r²SCAN-D4/SMD//B3LYP-D4 run on hydrolysis of the Si–N bond in the silicon nitride cluster model SiF₃-N(SiH₃)₂ by water in aqueous solution, associative pathway in pure water, 4 extra explicit H2O (remark: this method missed its lab check) finished: free energy of the pre-reaction complex with respect to the isolated reactants at 25 °C = 25.1 kJ/mol, relative free energy ΔG of the adduct IM1 at 25 °C (separated reactants taken as zero) = -1.1 kJ/mol, TS2 free energy referenced to the free reactants (H-transfer step, T = 25 °C) = -2.7 kJ/mol, free energy of intermediate 2 (an adduct) with respect to the isolated reactants at 25 °C = -3.0 kJ/mol, free energy of the H-transfer transition state TS3 relative to the isolated reactants at 25 °C = 19.6 kJ/mol, relative Gibbs energy of intermediate 3 (adduct, 25 °C, separated reactants = 0) = 2.0 kJ/mol